Calculations on charge-compensated Y/Gd co-doped polar orthorhombic ZrO2 (Pca2_1) with Y on 6.25% and Gd on 6.25% of cation sites and vacancies on 3.12% of O sites (stress-free, one quasi-random Zr28Y2Gd2O62 cell) with GGA-PBEsol (remark: a more distorted form of the stress-free polar phase is lower) yield a mean static permittivity (at fixed strain) of 27.3, a static permittivity along the long axis a (at fixed strain) of 21.8, a static permittivity along b (at fixed strain) of 27.5 and a static permittivity along the polar axis c (at fixed strain) of 32.7.
With r2SCAN+rVV10 with PBEsol's Born charges and ε∞, we obtain for Ruddlesden-Popper Sr3Ti2O7 with 2 Sr replaced by Pb per 2 formula units (lowest arrangement found, stress-free, space group P-1, the ideal Ruddlesden-Popper cell's axes a ≤ b, single domain at 0 K and fixed strain) (remark: this method missed its lab check) a mean static permittivity of 86.4, a static permittivity along a of 144, a static permittivity along b of 51.2 and a static permittivity along c of 64.0.
With GGA-PBEsol, we obtain for Sc,V-codoped polar orthorhombic ZrO2 (Pca2₁) with 6.25% Sc and 6.25% V on the cation sites (stress-free, one quasi-random Zr28Sc2V2O64 cell) a mean static permittivity (at fixed strain) of 36.2, a static permittivity along the long axis a (at fixed strain) of 31.6, a static permittivity along b (at fixed strain) of 35.6 and a static permittivity along the polar axis c (at fixed strain) of 41.4.
With LDA, we obtain for tetragonal (P42/nmc) Hf0.5Zr0.5O2 with Y on 6.25% of the cation sites, Ga on 6.25% of the cation sites and compensating vacancies on 3.12% of the O sites (stress-free, one quasi-random Hf14Zr14Y2Ga2O62 cell) (remark: the same calculation in r2SCAN+rVV10 missed its lab check; the cell is held, and may deform if free) a mean static permittivity (at fixed strain) of 31.8, a lowest principal static permittivity (at fixed strain) of 22.6, a middle principal static permittivity (at fixed strain) of 34.0 and a highest principal static permittivity (at fixed strain) of 38.9.
Calculations on t-Hf0.5Zr0.5O2:Lu (P42/nmc) with 6.25% Lu on the cation sublattice and 1.56% charge-compensating V_O on the O sublattice (clamped to the polar phase's (111) plane at +2% biaxial strain, in its own lowest orientation, one quasi-random Hf15Zr15Lu2O63 cell) with r2SCAN+rVV10 (remark: this method missed its lab check; the tetragonal cell is distorted, and is tetragonal only on average) yield a mean static permittivity (at fixed strain) of 37.6, a static permittivity normal to the film (at fixed strain, with its fourfold axis at about 55° to the film's normal) of 25.1, a lowest principal static permittivity (at fixed strain) of 20.4, a middle principal static permittivity (at fixed strain) of 29.7 and a highest principal static permittivity (at fixed strain) of 62.8.
Calculations on t-ZrO2:Sc (P42/nmc) with 6.25% Sc on the cation sublattice and 1.56% charge-compensating V_O on the O sublattice (stress-free, one quasi-random Zr30Sc2O63 cell) with r²SCAN (remark: the same calculation in r2SCAN+rVV10 missed its lab check) yield a mean static permittivity (at fixed strain) of 51.1, a lowest principal static permittivity (at fixed strain) of 19.3, a middle principal static permittivity (at fixed strain) of 65.0 and a highest principal static permittivity (at fixed strain) of 69.0.
Calculations on tetragonal (P42/nmc) HfO2 with In on 6.25% of the cation sites and compensating vacancies on 1.56% of the O sites (clamped to the polar phase's (001) plane at -2% biaxial strain, in its own lowest orientation, one quasi-random Hf30In2O63 cell) with r2SCAN+rVV10 (remark: this method missed its lab check; the tetragonal cell is distorted, and is tetragonal only on average) yield a mean static permittivity (at fixed strain) of 26.3, a static permittivity normal to the film (at fixed strain, with its fourfold axis in the film's plane) of 30.1, a lowest principal static permittivity (at fixed strain) of 19.6, a middle principal static permittivity (at fixed strain) of 29.1 and a highest principal static permittivity (at fixed strain) of 30.2.
Calculations on ZrO2 in the tetragonal P42/nmc structure with Y replacing 3.12% of the cations and F replacing 1.56% of the anions (stress-free, one quasi-random Zr31YO63F cell) with HSE (remark: the same calculation in r2SCAN+rVV10 missed its lab check) yield a mean static permittivity (at fixed strain) of 54.0, a lowest principal static permittivity (at fixed strain) of 18.6, a middle principal static permittivity (at fixed strain) of 69.1 and a highest principal static permittivity (at fixed strain) of 74.4.
Calculations on t-Hf0.5Zr0.5O2:Co (P42/nmc) with 3.12% Co on the cation sublattice and 1.56% charge-compensating V_O on the O sublattice (stress-free, one quasi-random Zr16Hf15CoO63 cell) with LDA (remark: the same calculation in r2SCAN+rVV10 missed its lab check; the cell is held, and may deform if free) yield a mean static permittivity (at fixed strain) of 44.8, a lowest principal static permittivity (at fixed strain) of 20.3, a middle principal static permittivity (at fixed strain) of 55.5 and a highest principal static permittivity (at fixed strain) of 58.6.
With r2SCAN+rVV10, we obtain for P21/c ZrO2 with 6.25% of the cations replaced by Ga, charge-balanced by O vacancies at 1.56% site concentration (clamped to the polar phase's (111) plane at +1% biaxial strain, in its own lowest orientation, one quasi-random Zr30Ga2O63 cell) (remark: not checked against measurements) a mean static permittivity (at fixed strain) of 22.1, a static permittivity normal to the film (at fixed strain, with its long axis at about 55° to the film's normal, its twofold axis at about 55° to the film's normal and the normal within its obtuse angle) of 23.1, a mean optical permittivity of 5.00, a lowest principal static permittivity (at fixed strain) of 20.8, a middle principal static permittivity (at fixed strain) of 21.5 and a highest principal static permittivity (at fixed strain) of 24.0.
Calculations on perovskite SrSnO3 ((001) film at -3% biaxial strain, space group I4/mcm, pseudocubic axes a ≤ b, single domain at 0 K and fixed strain) with r2SCAN+rVV10 with PBEsol's Born charges and ε∞ (remark: not checked against measurements) yield a mean static permittivity of 15.4, a static permittivity normal to the film of 16.4, a static permittivity along a of 14.8, a static permittivity along b of 14.8 and a static permittivity along c of 16.4.
With r2SCAN+rVV10 with PBEsol's Born charges and ε∞, we obtain for a rutile cell of 8 TiO2 formula units with 1 Ti replaced with Zn and 2 H inserted interstitially (lowest arrangement found, stress-free, space group Cm, the ideal rutile cell's axes a ≤ b, single domain at 0 K and fixed strain) (remark: this method missed its lab check; undoped rutile TiO2 comes out much too soft) a mean static permittivity of 58.5, a static permittivity along a of 44.2, a static permittivity along b of 43.4 and a static permittivity along c of 87.9.